DFT (r2SCAN) gives a neutral C vacancy (site 2 of 4) in Ta6WC7 in P-1 (42-atom cell) a mean outward shift of the defect site's first shell of neighbours of 0.048 Å and a largest shift of a host atom of 0.176 Å.

DFT (r2SCAN) gives a neutral Ir-on-Mg antisite in intermetallic MgTiIrRh in No. 216 (supercell of 32 atoms) a mean outward shift of the defect site's first shell of neighbours of 0.043 Å and a largest shift of a host atom of 0.068 Å.

DFT (r2SCAN) gives a neutral Sn-on-Au antisite (4-fold site) in intermetallic BaAu$_2$AlSn in No. 129 (supercell of 30 atoms) a mean outward shift of the defect site's first shell of neighbours of 0.140 Å and a largest shift of a host atom of 0.175 Å.

DFT-PBEsol gives a neutral Si vacancy (3-fold site) in Ge2Si3C3 in Amm2 (32-atom cell) a mean outward shift of the defect site's first shell of neighbours of -0.033 Å and a largest shift of a host atom of 2.038 Å.

DFT (r2SCAN) predicts that a neutral Ga monovacancy (site 1 of 2) in barium gallium silicide (Ba$_2$Ga$_3$Si) in No. 69 (supercell of 24 atoms) has a mean outward shift of the defect site's first shell of neighbours of 0.129 Å and a largest shift of a host atom of 0.138 Å.

DFT (r2SCAN) gives a neutral F monovacancy (4-fold site) in Rb$_2$NaNbOF$_5$ in No. 107 (supercell of 30 atoms) a mean outward shift of the defect site's first shell of neighbours of 0.025 Å and a largest shift of a host atom of 0.423 Å.

HSE06+D3 predicts that a neutral Zn monovacancy (4-fold site) in cadmium tin zinc oxide (CdSn$_3$Zn$_2$O$_6$) in No. 6 (supercell of 24 atoms) has a mean outward shift of the defect site's first shell of neighbours of 0.427 Å and a largest shift of a host atom of 0.770 Å.

DFT (r2SCAN) gives a neutral Ni monovacancy (site 2 of 5) in intermetallic TaNi$_{14}$Ga in No. 123 (supercell of 32 atoms) a mean outward shift of the defect site's first shell of neighbours of -0.022 Å and a largest shift of a host atom of 0.048 Å.

DFT-PBEsol predicts that a neutral F monovacancy in rorisite (CaFCl) in No. 129 (24-atom supercell at +1.2% (001) epitaxial strain) has a mean outward shift of the defect site's first shell of neighbours of 0.027 Å and a largest shift of a host atom of 0.028 Å.

DFT-PBEsol predicts that a neutral Mg monovacancy in intermetallic CaMg$_3$Bi$_3$ in No. 148 (supercell of 28 atoms) has a mean outward shift of the defect site's first shell of neighbours of -0.288 Å and a largest shift of a host atom of 2.214 Å.

DFT (r2SCAN) gives a neutral Sn monovacancy in zirconium tin sulfide (Zr$_5$Sn$_3$S) in No. 193 (supercell of 36 atoms) a mean outward shift of the defect site's first shell of neighbours of -0.028 Å and a largest shift of a host atom of 0.086 Å.

DFT (r2SCAN) gives a neutral Ag monovacancy (12-fold site) in intermetallic MgAg$_5$Zn in No. 123 (supercell of 28 atoms) a mean outward shift of the defect site's first shell of neighbours of -0.040 Å and a largest shift of a host atom of 0.134 Å.

DFT-PBEsol predicts that a neutral Gd-on-Pd antisite in GdPd2O4 in I41/a (28-atom cell) has a mean outward shift of the defect site's first shell of neighbours of 0.207 Å and a largest shift of a host atom of 0.237 Å.

DFT (r2SCAN) gives a neutral O monovacancy (4-fold site) in calcium ferrate(IV) in No. 62 (supercell of 40 atoms) a mean outward shift of the defect site's first shell of neighbours of 0.112 Å and a largest shift of a host atom of 0.149 Å.

DFT (r2SCAN) gives a neutral Zr monovacancy (site 1 of 2) in lanthanum zirconium oxide (La$_4$Zr$_3$O$_{12}$) in No. 148 (supercell of 38 atoms) a mean outward shift of the defect site's first shell of neighbours of 0.137 Å and a largest shift of a host atom of 0.284 Å.

DFT-PBEsol predicts that a neutral Zn-on-Mo antisite in intermetallic MoRh$_2$Zn in No. 123 (supercell of 32 atoms) has a mean outward shift of the defect site's first shell of neighbours of -0.003 Å and a largest shift of a host atom of 0.046 Å.

DFT-PBEsol gives a neutral Si vacancy (next to 1 Co, 3 Ni and 6 Si) in V2CoNi2Si4 in P3m1 (36-atom cell) a mean outward shift of the defect site's first shell of neighbours of -0.003 Å and a largest shift of a host atom of 0.168 Å.

DFT (r2SCAN) gives a neutral Ge-on-Sc antisite (next to 1 As, 2 Ge and 3 Te) in Sc4GeAsTe2 in P2/m (32-atom cell) a mean outward shift of the defect site's first shell of neighbours of 0.017 Å and a largest shift of a host atom of 0.045 Å.

hybrid DFT (HSE06) gives a neutral Cd monovacancy in cesium lanthanum cadmium telluride (CsLaCdTe$_3$) in No. 63 (supercell of 36 atoms) a mean outward shift of the defect site's first shell of neighbours of -0.423 Å and a largest shift of a host atom of 1.029 Å.

DFT-PBEsol gives a neutral Ni-on-Co antisite (site 1 of 3) in intermetallic Co$_3$PdNi$_3$ in No. 107 (supercell of 35 atoms) a mean outward shift of the defect site's first shell of neighbours of 0.005 Å and a largest shift of a host atom of 0.007 Å.

DFT (r2SCAN) predicts that a neutral Sc-on-P antisite (site 2 of 2) in Sc5ZrP6 in C2/m (36-atom cell) has a mean outward shift of the defect site's first shell of neighbours of 0.231 Å and a largest shift of a host atom of 0.546 Å.

DFT (r2SCAN) predicts that a neutral Ti-on-Ga antisite (next to 1 Cu, 3 Ga and 7 Ti) in intermetallic Ti$_3$CuGa$_3$ in No. 12 (supercell of 42 atoms) has a mean outward shift of the defect site's first shell of neighbours of 0.027 Å and a largest shift of a host atom of 0.330 Å.

DFT (r2SCAN) predicts that a neutral Al-on-Au antisite (4-fold site) in intermetallic LaAu$_4$ZnAl$_2$ in No. 166 (supercell of 32 atoms) has a mean outward shift of the defect site's first shell of neighbours of 0.141 Å and a largest shift of a host atom of 0.264 Å.

DFT (r2SCAN) predicts that a neutral Cu monovacancy (next to 10 Cu and 2 Mo) in intermetallic MoCu$_5$ in No. 167 (supercell of 36 atoms) has a mean outward shift of the defect site's first shell of neighbours of -0.030 Å and a largest shift of a host atom of 0.138 Å.

DFT (r2SCAN) gives a neutral Hf monovacancy in hafnium titanium germanide (Hf$_2$TiGe$_2$) in No. 127 (supercell of 30 atoms) a mean outward shift of the defect site's first shell of neighbours of -0.072 Å and a largest shift of a host atom of 0.156 Å.

DFT-PBEsol predicts that a neutral Ag monovacancy (next to 5 Ag and 4 Ga) in intermetallic SrAg$_3$Ga$_2$ in No. 2 (supercell of 24 atoms) has a mean outward shift of the defect site's first shell of neighbours of -0.186 Å and a largest shift of a host atom of 1.242 Å.

DFT (r2SCAN) gives a neutral Sn monovacancy in intermetallic MnPt$_9$Sn$_2$ in No. 123 (supercell of 24 atoms) a mean outward shift of the defect site's first shell of neighbours of -0.050 Å and a largest shift of a host atom of 0.117 Å.

DFT (r2SCAN) predicts that a neutral Ge monovacancy in lithium lutetium palladium germanide (LiLuPdGe) in No. 216 (supercell of 32 atoms) has a mean outward shift of the defect site's first shell of neighbours of 0.021 Å and a largest shift of a host atom of 0.064 Å.

DFT-PBEsol predicts that a neutral Sn monovacancy (site 1 of 3) in lead tin mercury sulfide (Pb$_2$Sn$_3$HgS$_6$) in No. 1 (supercell of 36 atoms) has a mean outward shift of the defect site's first shell of neighbours of 0.134 Å and a largest shift of a host atom of 0.407 Å.

DFT (r2SCAN) predicts that a neutral Ga monovacancy (site 2 of 7) in Ga$_7$AlAs$_7$Sb in No. 160 (supercell of 48 atoms) has a mean outward shift of the defect site's first shell of neighbours of -0.359 Å and a largest shift of a host atom of 0.415 Å.

DFT-PBEsol predicts that a neutral In monovacancy (site 3 of 4) in In$_4$Al$_3$AsSb$_6$ in No. 8 (supercell of 42 atoms) has a mean outward shift of the defect site's first shell of neighbours of -0.450 Å and a largest shift of a host atom of 0.618 Å.

DFT (r2SCAN) predicts that a neutral Ga monovacancy in intermetallic HfCo$_2$Ga in No. 194 (supercell of 32 atoms) has a mean outward shift of the defect site's first shell of neighbours of -0.168 Å and a largest shift of a host atom of 0.195 Å.